We ran r2SCAN meta-GGA on the Si vacancy at the Pd-terminated Pd$_{2}$Si(11$\bar{2}$0) surface (Fe$_{2}$P structure) (non-reconstructed surface, lowest-γ termination) (remark: not checked against measurements; its lowest form is Pd vacancy plus Pd on Si's site; this ideal face wouldn't be stable in equilibrium; the crystal distorts easily, so it may depend on the cell) and found that its E$_{f}$,eff (300 °C, stoichiometric bulk reference) is 0.88 eV.
When the Ti adatom on Si/Ti-terminated C54 TiSi2(100) (ideal bulk-terminated cut, axes labelled a < b < c) is calculated with RPBE (remark: not checked against measurements; may depend on the cell's size; may not be converged with the cell's size; uses lower magnetic states in which it wasn't relaxed; this ideal face wouldn't be stable in equilibrium), the E$_{f}$,eff (300 °C, stoichiometric bulk reference) is -0.17 eV.